{"compound": "Cu", "space_group": "Fm-3m", "system": "free-standing wire, 1.27 nm across and running along [111],, temperature 300 K, axial current flow, 69 atoms in the 1D unit cell", "method": "PBEsol on rescaled r2SCAN geometries", "remark": "not checked against measurements", "ballistic conductance (Fermi level shifted by -0.2 eV) [G₀]": 11.9, "ballistic conductance (Fermi level shifted by -0.1 eV) [G₀]": 13.4, "ballistic conductance (Fermi level shifted by +0.1 eV) [G₀]": 11.1, "ballistic conductance (Fermi level shifted by +0.2 eV) [G₀]": 10.8}
{"compound": "InN", "system": "substitutional Zn impurity at the In site, charge state -1, free-carrier scattering neglected, defect concentration 1 × 10²⁰ cm⁻³", "method": "HSE06 (partly with r2SCAN force constants) + T-matrix and Boltzmann transport", "remark": "the same calculation in r2SCAN missed its lab check on dopants that give free carriers; the defect's scattering is probably a little low", "mean phonon-defect scattering rate from the force-constant change alone (0.5 THz) [ns⁻¹]": 0.0019, "mean phonon-defect scattering rate from the force-constant change alone (1 THz) [ns⁻¹]": 0.040, "mean phonon-defect scattering rate from the force-constant change alone (1.5 THz) [ns⁻¹]": 0.26, "mean phonon-defect scattering rate from the force-constant change alone (2 THz) [ns⁻¹]": 1.0, "mean phonon-defect scattering rate from the force-constant change alone (3 THz) [ns⁻¹]": 15, "mean phonon-defect scattering rate from the force-constant change alone (4 THz) [ns⁻¹]": 21}
{"compound": "reconstructed clean β-Ga2O3(010) surface after adsorption of 20.4 H/nm²", "system": "reaction H(g) → H(surface), 1.37 nm² supercell", "method": "rev-vdW-DF2//r2SCAN+rVV10", "remark": "not checked against measurements; a rebuilt layer, which a real surface needn't reach", "mean reaction energy (from zero up to this coverage) [eV]": -2.62}
{"compound": "thermal ALD recipe for Rh on Rh(111) (Rh(acac)3 dose, purge, NH3 dose, purge)", "system": "doses: 10 Pa for 2 s then 100 Pa for 10 s, with 5 s purges, acac: acetylacetonate", "method": "a mean-field microkinetic model on rev-vdW-DF2 (worse than guessing on published processes)", "remark": "this model missed its lab check; the model has no sink for the precursor's carbon, so any that stays limits growth; self-limited growth", "net Rh growth per cycle (400 °C) [atoms/nm²]": 0.87}
{"compound": "the reaction Ru(Me-amd)* + H* → Ru* + HMe-amd* on Ru(0001)", "system": "HMe-amd: N,N'-dimethylacetamidine, Me-amd: N,N'-dimethylacetamidinate", "method": "harmonic transition-state theory on RPBE//rev-vdW-DF2", "remark": "the saddle is only one stage's, and another may be higher; DFT didn't follow the whole path", "log10 of the forward rate constant in s⁻¹ (200 °C, per site at unit coverages)": -1.0, "log10 of the forward rate constant in s⁻¹ (300 °C, per site at unit coverages)": 1.5, "log10 of the forward rate constant in s⁻¹ (400 °C, per site at unit coverages)": 3.2, "log10 of the backward rate constant in s⁻¹ (300 °C, per site at unit coverages)": 4.9}
{"compound": "an isolated pair of neutral B and Al atoms", "system": "lowest electronic state found, relative to the separate atoms", "method": "scalar-relativistic CCSD(T)", "remark": "not checked against measurements", "interaction energy (0.7 Å apart) [eV]": 76.07, "interaction energy (0.8 Å apart) [eV]": 50.17, "interaction energy (0.9 Å apart) [eV]": 34.71, "interaction energy (1 Å apart) [eV]": 24.56, "interaction energy (1.1 Å apart) [eV]": 17.10, "interaction energy (1.2 Å apart) [eV]": 11.57}
{"compound": "Ag4 on S-deficient monolayer MoS2 (freestanding, one S vacancy per 16 top S sites)", "system": "lowest-lying isomer found, unreacted with the support", "method": "rev-vdW-DF2", "remark": "the same calculation in r2SCAN+rVV10 missed its lab check; each separated part has a vacancy of its own", "binding energy per atom against isolated adatoms (positive if bound) [eV]": -0.42, "energy to detach one atom as an isolated adatom [eV]": -0.66, "energy to split into adsorbed clusters of 2 and 2 atoms [eV]": 0.61}
{"compound": "amorphous Al2O3 with 7.2 OH per nm²", "system": "reaction Hf(OiPr)4 → Hf(OiPr)3* + OiPr* (Hf(OiPr)4 = tetraisopropoxohafnium), 2.22 nm² cell", "method": "ωB97M-V//r2SCAN+rVV10", "remark": "not checked against measurements; one patch of a glass that a learned potential made; other bonds change too; the slab has a lower form", "reaction energy (from the separated reactants to the adsorbed products) [eV]": -3.20}
{"compound": "Bi single atom on divacancy-defective freestanding h-BN monolayer", "system": "where the atom settles on the sheet", "method": "r2SCAN+rVV10", "Bader charge of Bi [e]": 0.98, "Hirshfeld moment of Bi [μB]": 0.23, "net spin moment [μB]": 1, "shortest Bi-N distance [Å]": 2.21, "shortest Bi-B distance [Å]": 2.46}
{"compound": "Ge in place of one Mo atom 2.3 Å below the stepped Mo(321) surface", "method": "RPBE on rescaled rev-vdW-DF2 geometries", "remark": "the same calculation in rev-vdW-DF2 missed its lab check on pure metals", "substitution energy (Ge taken from solid Ge, Mo returned to solid Mo) [eV]": 0.29, "segregation energy (from the like site 4.0 Å deep, negative if this site is favored) [eV]": 0.11}
{"compound": "amorphous SiO2 with 4.1 OH per nm²", "system": "reaction [C2H3O2]* + Hf(NO3)4 → NO3* + [C2H3O2]Hf(NO3)3 at a full inhibitor layer of acetic acid (bound by AcOH + OH* → C2H3O2* + H2O; 3.4 per nm²), 1.45 nm² cell, gas at 10 Pa", "method": "transition-state theory on optB88-vdW//r2SCAN+rVV10", "remark": "not checked against measurements; an unconfirmed saddle; one patch of a glass that a learned potential made; the slab has a lower form; with estimated vibrations", "log10 of the rate constant of the reaction from the adsorbed state in s⁻¹ (250 °C)": -4.1}
{"compound": "gas-phase dissociative ionization e⁻ + AgCp → Ag + Cp⁺ + 2 e⁻", "method": "B2GP-PLYP-D3(BJ)//ωB97X-D3(BJ)", "remark": "not checked against measurements", "thermochemical threshold energy at 0 K [eV]": 9.80}
{"compound": "F⁻ production by DEA to gas-phase PbOF2 with PbOF as the neutral fragment", "method": "PBE0-D3(BJ)//ωB97X-D3(BJ)", "remark": "not checked against measurements", "thermochemical threshold energy at 0 K [eV]": -1.13}
{"compound": "fourth transition state in the aqueous cleavage of the Si-O bond of SiF3-OAs(OH)2 (a cluster model of arsenic-doped oxide) by HF", "system": "3 further explicit waters, etchant at 1 mol/L, associative path; at this point: H transfer", "method": "ωB97M-V/SMD//B3LYP-D4", "Si-O Wiberg bond order (bond to the leaving group)": 0.36, "intrinsic atomic orbital charge on the central Si [e]": 1.99, "intrinsic atomic orbital charge on the leaving O [e]": -0.76}
{"compound": "the gas-phase reaction RhI2 → RhI + I", "method": "PBE0-D3(BJ)", "remark": "a ground state's spin is unsure", "Rh-I distance to the leaving ligand in the reactant [Å]": 2.517, "total Wiberg-Mayer bond order to the leaving ligand": 0.94, "relaxed force constant of the bond that breaks [N/m]": 172, "Bader charge on the leaving ligand in the reactant [e]": -0.28, "electronic dissociation energy to unrelaxed fragments [kJ/mol]": 225}
{"compound": "dissociation of adsorbed IrF5 into adsorbed IrF4 and F on Ir(211)", "method": "harmonic transition-state theory on RPBE//rev-vdW-DF2", "log10 of the forward rate constant in s⁻¹ (200 °C)": 11.3, "log10 of the forward rate constant in s⁻¹ (300 °C)": 11.6, "log10 of the forward rate constant in s⁻¹ (400 °C)": 11.8, "log10 of the backward rate constant in s⁻¹ (300 °C, per site at unit coverages)": 0.1}
{"compound": "gas-phase reaction Pb(NEt2)4 → Pb(NEt2)3 + NEt2", "method": "a collision-limit estimate on ωB97M(2)//PBE0-D3(BJ)", "remark": "not checked against measurements", "log10 of an upper bound on the high-pressure rate constant in s⁻¹ (200 °C)": 6.8, "log10 of an upper bound on the high-pressure rate constant in s⁻¹ (300 °C)": 9.3, "log10 of an upper bound on the high-pressure rate constant in s⁻¹ (400 °C)": 11.0}
{"compound": "AlEt3 adsorbed on bare Si0.5Ge0.5(100), with buckled dimers (p(2×2))", "system": "coverage 0.82 per nm², reacted: split into AlC4H10 (on Ge) and C2H5 (on Si), 1 Al-C bond opened", "method": "rev-vdW-DF2//r2SCAN+rVV10", "remark": "the same calculation in r2SCAN+rVV10 missed its lab check; one random arrangement of the alloy; counts from the monomer, though the vapour can be largely dimers; other products may be lower", "reactive adsorption energy from the gas (negative if exothermic) [eV]": -2.39}
{"compound": "gas-phase formation of Zn(C2H5)I and C2H6 from Zn(C2H5)2 and HI by protonolysis", "method": "ωB97X-D3(BJ)", "activation entropy at 298 K and 1 bar (from separated reactants, singlet path) [J/(mol K)]": -141.3, "zero-point contribution to the activation enthalpy (from separated reactants, singlet path) [kJ/mol]": 0.9}
{"compound": "NiSi(111) slab with Ni/Si termination carrying adsorbed Ni(CH3C(O)CHC(CH2)O)", "method": "optB88-vdW//rev-vdW-DF2", "remark": "the same calculation in rev-vdW-DF2 missed its lab check", "formation energy (against Ni(s), CH4(g), H2O(g) and H2(g)) [eV]": 3.32}
{"compound": "zircon-type HfSiO4", "system": "defect pair of the O vacancy and a substitutional N impurity at the O site, charge 0, spin 1/2, about Cs symmetry, nucleus: Hf with 1 N at 2.11 Å and 7 O at 2.12 to 2.33 Å, 3.54 Å from the atom with the most spin", "method": "r2SCAN on HSE06 geometries", "remark": "this charge is never the stable one; the isotropic part lacks core polarization", "isotropic ¹⁷⁷Hf hyperfine coupling a [MHz]": 65.5, "axial ¹⁷⁷Hf hyperfine coupling b (A∥ = a + 2b) [MHz]": 3.74}
{"compound": "Si at the Cu(111)/C-terminated 3C-SiC(-1-1-1) coincidence interface", "system": "Γ = 1/0.72 atoms/nm², 13:9 interface supercell, twisted by 13.9°, SiC lattice strained -1.4% and -1.4%", "method": "r2SCAN meta-GGA", "remark": "not checked against measurements; an idealized interface, with no sites tried inside the SiC; includes a transfer of charge that parted faces wouldn't have", "free-surface segregation energy from a substitutional site in bulk Cu (negative if bound) (solute on the SiC fracture surface) [eV]": -1.33}
{"compound": "gas-phase dissociation Si(NEt2) → Si + NEt2", "method": "B2GP-PLYP-D3(BJ)//ωB97X-D3(BJ)", "remark": "not checked against measurements", "bond dissociation energy at 0 K [eV]": 3.89}
{"compound": "vacant N site near the junction of Si2N2O with the (001) surface of Si", "system": "1.7 Å from interface 2 in a-Si2N2O, coordinated by 3 Si", "method": "HISS", "remark": "one site in one model; shallow levels aren't counted; a nearby site is lower; a lower state of another sort isn't counted", "stable charge with the Fermi level at the VBM of Si [e]": 1, "stable charge with the Fermi level at the CBM of Si [e]": -1}
{"compound": "gas-phase ion-pair formation e⁻ + aniline → Ph⁺ + NH2⁻ + e⁻", "method": "B2GP-PLYP-D3(BJ)//ωB97X-D3(BJ)", "remark": "not checked against measurements", "thermochemical threshold energy at 0 K [eV]": 11.93}
{"compound": "amorphous HfO2 with 6.7×10¹⁴ OH/cm²", "system": "H2O adsorbed on a full inhibitor layer of aniline (bound by aniline + OH* → C6H6N* + H2O; 4.2 per nm²), surface cell area 1.19 nm²", "method": "HSE06-D3(BJ)//r2SCAN+rVV10", "remark": "r2SCAN+rVV10 missed its lab check on layers' densities and losses; one patch of a glass that a learned potential made", "molecular adsorption energy (negative if bound) [eV]": -0.92}
{"compound": "a free-standing (111) film of 5 cation layers cut from polar orthorhombic (Pca21) Hf0.5Zr0.5O2", "system": "polar axis c, Hf and Zr in alternate planes, at +3% biaxial strain, bare", "method": "one-shot HSE06 on r2SCAN+rVV10 orbitals and geometries", "remark": "not checked against measurements; the k-mesh can miss a band edge", "electron affinity (from the bulk band edge, polarization's positive face) [eV]": 1.89, "electron affinity (from the bulk band edge, polarization's negative face) [eV]": 2.41}
{"compound": "amorphous Si3N4 with 4.3 F and 4.3 NH per nm²", "system": "etch step (*N)3SiF + H2O(g) → (*N)2SiF(OH) + *NH (H2O breaking the Si-N back bond), at the Si that starts bonded to F at 1.58, N at 1.73, N at 1.77 and N at 1.80 Å, whose 1.80 Å bond breaks, 1.16 nm² cell", "method": "r2SCAN+rVV10", "remark": "one patch of a glass that a learned potential made; one site of one small amorphous model; the surface is metastable, as it has a lower form", "zero-point correction to the activation barrier (from the adsorbed state) [eV]": -0.04, "zero-point correction to the transition-state energy (relative to the separated reactants) [eV]": 0.06, "zero-point correction to the adsorption energy before reaction [eV]": 0.1}
{"compound": "the gas-phase dissociative electron attachment e⁻ + GaCl2(SMe) → GaCl(SMe) + Cl⁻", "method": "CCSD(T)//ωB97X-D3(BJ)", "remark": "not checked against measurements", "thermochemical threshold energy at 0 K [eV]": 0.73}
{"compound": "La-doped tetragonal (P42/nmc) Hf0.5Zr0.5O2 with La on 12.5% of cation sites and compensating vacancies on 3.12% of O sites", "system": "coherent with the (001) plane of the polar phase at +2% biaxial strain, in its own most stable orientation, one SQS supercell (Hf14Zr14La4O62)", "method": "r2SCAN+rVV10", "remark": "the tetragonal cell is distorted, and is tetragonal only on average", "density [g/cm³]": 7.716, "effective polar phonon frequency [cm-1]": 228}
{"compound": "Ti", "space_group": "P6_3/mmc", "system": "H at an interstitial site, another low-energy configuration, H with 4 neighboring Ti, 1.76 Å from the closest Ti site of the perfect crystal", "method": "RPBE on rescaled r2SCAN geometries", "remark": "not checked against measurements", "relative energy (above r2SCAN's most stable site, which has H next to 6 Ti; without zero-point energy) [eV]": 0.06}
{"compound": "gas-phase reaction Ta(NtBu)(NMe2)3 → Ta(NtBu)H(NMe2)2 + MeN=CH2", "method": "ωB97M(2)//PBE0-D3(BJ)", "remark": "not checked against measurements", "reaction enthalpy at 298 K [kJ/mol]": 186.2}